DFT results

With harmonic transition-state theory on optB88-vdW//rev-vdW-DF2, we obtain for Al–acac bond scission (Al(acac)I2* → AlI2* + acac*) over Al/Sc-terminated Al3Sc(111) (acac: acetylacetonate) (remark: the same calculation in rev-vdW-DF2 missed its lab check on barriers) a log10 k_fwd (s⁻¹) at 200 °C of 6.0, a log10 k_fwd (s⁻¹) at 300 °C of 7.4, a log10 k_fwd (s⁻¹) at 400 °C of 8.3, a log10 of the site-normalized backward rate constant in s⁻¹ at unit coverages, 300 °C of 10.3 and a log10 of the reactive uptake coefficient per gas-surface collision at T = 300 °C of 0.0.

With LAK on r²SCAN geometries, we obtain for a Zn atom (bonded to 4 O at 1.86 to 2.12 Å) in a-InGaZnO4 (low density, 5.24 g/cc) (sample 3, generated by quenching, no defect introduced) (remark: such values missed their lab check; a learned potential made the glass) a ⁶⁷Zn quadrupolar coupling constant C_Q of 26.3 MHz.